Calculated properties

the reaction HfH(NH2)(Cp)* → HfH(Cp)* + NH2* on Hf/N-terminated HfN(100) by optB88-vdW//rev-vdW-DF2 (remark: the same calculation in rev-vdW-DF2 missed its lab check) => intrinsic activation energy of the surface step, from the adsorbed reactant 1.25 eV
hydroxylated monoclinic (-111) ZrO2 with surface densities of 2.3 × 10¹⁴ cm⁻² terminal OH, 2.3 × 10¹⁴ cm⁻² bridging OH and 2.3 × 10¹⁴ cm⁻² H2O, In atom (in C2H6In; bonded to 2 C, and to 2 O of the surface) of the adsorbed product of the step O-H* + InMe3 → O-InMe2* + CH4, coverage 0.75 per nm² by HSE06 ΔSCF on r2SCAN+rVV10 geometries (remark: not checked against measurements; the product may have lower forms) => binding-energy shift ΔE_B of the In 3d5/2 peak from In with 3 C neighbours in trimethylindium vapour -1.03 eV
N at the coincidence interface of Mo(110) with β-Si3N4(0001), one solute atom per 1.05 nm², matched at 15:2 surface cells, rotated by 19.5°, Si3N4 strained by 3.6% and 1.5% by DFT-PBEsol (remark: the same calculation in r2SCAN missed its lab check; an idealized interface, with no sites tried inside the Si3N4; the fracture surfaces are metastable; the parted face has a broken bond, near which the guest sits; includes a transfer of charge that parted faces wouldn't have) => ΔW_sep per solute atom (Rice-Wang), solute on the Si3N4 fracture surface, negative for embrittlement 1.11 eV
splitting of chemisorbed CH2CH into adsorbed C2H2 and a hydrogen adatom on Al-terminated Ni2Al3(10-11) by harmonic transition-state theory on RPBE//rev-vdW-DF2 => log10(k_f/s⁻¹) at 200 °C 7.1, log10(k_f/s⁻¹) at 300 °C 8.1, log10(k_f/s⁻¹) at 400 °C 8.9, log10 of the reverse rate coefficient in s⁻¹ per surface site at 300 °C, for unit coverages of the reacting species 4.4